amorphous In-Ga oxide (In:Ga = 1:1), In atom (neighbours O at 2.06, 2.10, 2.15, 2.17 and 2.29 Å; nearest metal Ga at 2.96 Å; 3.76 Å from the defect) at an O vacancy (charge +2; the missing O was bonded to 3 Ga; nearest metals Ga at 2.0 Å, Ga at 2.2 Å, Ga at 2.3 Å, Ga at 3.2 Å and In at 3.5 Å) / r2SCAN (remark: not checked against measurements; a learned potential made the glass; without the cell's charged background, about 0.2 eV higher per unit of positive charge; with the core hole its sign may differ) / initial-state In 1s core-level shift (CLS) from the mean In binding energy in the defect-free film 0.26 eV / initial-state indium 1s core-electron binding energy minus that of the same atom without the defect 0.41 eV
amorphous InZnO_x (In/Zn = 1/1), In atom (bonded to 6 O; 3.66 Å from the defect) at an O vacancy holding one H (charge -1; as H on metal; the missing O was bonded to 1 In and 2 Zn; nearest metals Zn at 1.7 Å, In at 1.9 Å, Zn at 2.0 Å, Zn at 3.1 Å and Zn at 3.4 Å) / r2SCAN (remark: not checked against measurements; a learned potential made the glass; it may ionize in a larger cell; metals trap two of the electrons, and in HSE06 such forms are almost never as stable as charge +1; without the cell's charged background, about 0.2 eV higher per unit of positive charge; with the core hole its sign may differ) / initial-state In 1s core-level shift (CLS) from the mean In binding energy in the defect-free film -0.03 eV / initial-state indium 1s core-electron binding energy minus that of the same atom without the defect -0.01 eV
glassy In2O3, In atom (bonded to 5 O; to 6 O without the defect; 3.90 Å from the defect) at interstitial H (charge -1; as a hydroxyl; nearest metals In at 2.6 Å, In at 2.7 Å, In at 2.7 Å, In at 2.8 Å and In at 2.9 Å) / r2SCAN (remark: not checked against measurements; a learned potential made the glass; it may ionize in a larger cell; metals trap two of the electrons, and in HSE06 such forms are almost never as stable as charge +1; includes a lasting rearrangement of the glass; without the cell's charged background, about 0.2 eV higher per unit of positive charge; with the core hole its sign may differ) / initial-state In 1s core-level shift (CLS) from the mean In binding energy in the defect-free film -0.02 eV / initial-state indium 1s core-electron binding energy minus that of the same atom without the defect 0.38 eV
In-Ga-Zn oxide (amorphous, 5:1:3 metal atomic ratio), In atom (bonded to 6 O; to 5 O without the defect; 3.19 Å from the defect) at an O vacancy holding one H (charge -1; as H on metal; the missing O was bonded to 2 In and 2 Zn; nearest metals In at 1.6 Å, In at 2.0 Å, Zn at 2.1 Å, Zn at 3.2 Å and Zn at 3.5 Å) / r2SCAN (remark: not checked against measurements; a learned potential made the glass; metals trap two of the electrons, and in HSE06 such forms are almost never as stable as charge +1; without the cell's charged background, about 0.2 eV higher per unit of positive charge; with the core hole its sign may differ) / initial-state In 1s core-level shift (CLS) from the mean In binding energy in the defect-free film 0.20 eV / initial-state indium 1s core-electron binding energy minus that of the same atom without the defect 0.05 eV
amorphous InZnO_x (In/Zn = 2/1), In atom (bonded to 5 O; 2.97 Å from the defect) at an O vacancy holding one H (charge +1; as H on metal; the missing O was bonded to 2 In and 2 Zn; nearest metals Zn at 1.8 Å, Zn at 2.0 Å, In at 2.1 Å, In at 3.0 Å and In at 3.7 Å) / r2SCAN (remark: not checked against measurements; a learned potential made the glass; includes a lasting rearrangement of the glass; without the cell's charged background, about 0.2 eV higher per unit of positive charge; with the core hole its sign may differ) / initial-state In 1s core-level shift (CLS) from the mean In binding energy in the defect-free film 0.44 eV / initial-state indium 1s core-electron binding energy minus that of the same atom without the defect 0.37 eV
amorphous InGaO_x (In/Ga = 2/1), In atom (neighbours O at 2.08, 2.10, 2.20 and 2.25 Å; H at 1.79 Å; nearest metal In at 3.17 Å; 1.79 Å from the defect) at interstitial H (charge -1; as H on metal; nearest metals In at 1.8 Å, In at 2.3 Å, Ga at 2.5 Å, In at 3.2 Å and Ga at 3.5 Å) / r2SCAN (remark: not checked against measurements; a learned potential made the glass; usually not the lowest form at this charge; without the cell's charged background, about 0.2 eV higher per unit of positive charge; with the core hole its sign may differ) / initial-state In 1s core-level shift (CLS) from the mean In binding energy in the defect-free film -0.41 eV / initial-state indium 1s core-electron binding energy minus that of the same atom without the defect -0.43 eV
In-Ga-Zn oxide (amorphous, 3:1:1 metal atomic ratio), In atom (bonded to 4 O; to 5 O without the defect; 2.31 Å from the defect) at an O vacancy (charge +2; the missing O was bonded to 3 In and 1 Zn; nearest metals Zn at 2.1 Å, In at 2.3 Å, In at 2.4 Å, In at 2.6 Å and Ga at 3.8 Å) / r2SCAN (remark: not checked against measurements; a learned potential made the glass; without the cell's charged background, about 0.2 eV higher per unit of positive charge; with the core hole its sign may differ) / initial-state In 1s core-level shift (CLS) from the mean In binding energy in the defect-free film 0.42 eV / initial-state indium 1s core-electron binding energy minus that of the same atom without the defect 0.53 eV
amorphous In-Ga oxide (In:Ga = 1:2), In atom (bonded to 5 O; to 6 O without the defect; 2.28 Å from the defect) at an O vacancy (charge +2; the missing O was bonded to 3 In and 1 Ga; nearest metals In at 2.3 Å, In at 2.3 Å, Ga at 2.5 Å, In at 2.9 Å and Ga at 3.6 Å) / r2SCAN (remark: not checked against measurements; a learned potential made the glass; includes a lasting rearrangement of the glass; without the cell's charged background, about 0.2 eV higher per unit of positive charge; with the core hole its sign may differ) / initial-state In 1s core-level shift (CLS) from the mean In binding energy in the defect-free film 0.14 eV / initial-state indium 1s core-electron binding energy minus that of the same atom without the defect 0.14 eV
amorphous In-Ga-Zn oxide (In:Ga:Zn = 10:1:1), In atom (bonded to 5 O; 3.54 Å from the defect) (the higher in shift of 2 such) at an O vacancy (charge 0; the missing O was bonded to 3 In and 1 Ga; nearest metals Ga at 1.7 Å, In at 1.9 Å, In at 2.4 Å, In at 2.9 Å and In at 3.5 Å) / r2SCAN (remark: not checked against measurements; a learned potential made the glass; with the core hole its sign may differ) / initial-state In 1s core-level shift (CLS) from the mean In binding energy in the defect-free film 0.38 eV / initial-state indium 1s core-electron binding energy minus that of the same atom without the defect -0.01 eV
In-Ga-Zn oxide (amorphous, 4:1:1 metal atomic ratio), In atom (with a share of the trapped electrons; neighbours O at 2.07, 2.10 and 2.19 Å; nearest metal In at 2.66 Å; 1.47 Å from the defect) at an O vacancy (charge 0; the missing O was bonded to 3 In; nearest metals In at 1.5 Å, In at 2.3 Å, In at 2.8 Å, In at 3.8 Å and In at 3.9 Å) / r2SCAN (remark: not checked against measurements; a learned potential made the glass; includes a lasting rearrangement of the glass; with the core hole its sign may differ) / initial-state In 1s core-level shift (CLS) from the mean In binding energy in the defect-free film 0.41 eV / initial-state indium 1s core-electron binding energy minus that of the same atom without the defect 0.97 eV
In-Ga-Zn oxide (amorphous, 1:4:1 metal atomic ratio), In atom (bonded to 6 O; 3.38 Å from the defect) at an O vacancy (charge +2; the missing O was bonded to 3 Ga; nearest metals Ga at 1.6 Å, Ga at 2.3 Å, Ga at 3.0 Å, Ga at 3.2 Å and Ga at 3.3 Å) / r2SCAN (remark: not checked against measurements; a learned potential made the glass; includes a lasting rearrangement of the glass; without the cell's charged background, about 0.2 eV higher per unit of positive charge; with the core hole its sign may differ) / initial-state In 1s core-level shift (CLS) from the mean In binding energy in the defect-free film -0.23 eV / initial-state indium 1s core-electron binding energy minus that of the same atom without the defect 0.21 eV
amorphous In-Ga oxide (In:Ga = 3:1), In atom (bonded to 5 O; to 4 O without the defect; 2.71 Å from the defect) at an O vacancy holding two H (charge +2; as one H on metal and a hydroxyl; the missing O was bonded to 2 In and 2 Ga; nearest metals Ga at 1.8 Å, In at 2.4 Å, Ga at 2.4 Å, In at 2.4 Å and Ga at 3.4 Å) / r2SCAN (remark: not checked against measurements; a learned potential made the glass; without the cell's charged background, about 0.2 eV higher per unit of positive charge; with the core hole its sign may differ) / initial-state In 1s core-level shift (CLS) from the mean In binding energy in the defect-free film 0.42 eV / initial-state indium 1s core-electron binding energy minus that of the same atom without the defect 0.22 eV